We ran MACE-MPA-0 (machine-learned potential) on ordered ScIn0.5Ga0.5O3 (space group R3) and found that its bulk modulus B0 is 162 GPa.